Computed values

Calculations on an isolated Ir adatom on Cu(100) under 3% biaxial tensile strain with RPBE (remark: the same calculation in r2SCAN+rVV10 missed its lab check on metal adatoms) yield an adatom adsorption energy E_ads (gas-phase atom as zero, negative if bound) of -4.406 eV.